Computed values

- Ba4In3 in C2/c: r2SCAN plasma frequency 1.73 eV, RMS Fermi velocity 2.32 ×10⁵ m/s, λ × ρ0 41.7 ×10⁻¹⁶ Ω m², lowest free-carrier plasma energy 1.36 eV, maximum plasma frequency 2.22 eV, resistivity–mean free path product along the best axis 26.7 ×10⁻¹⁶ Ω m²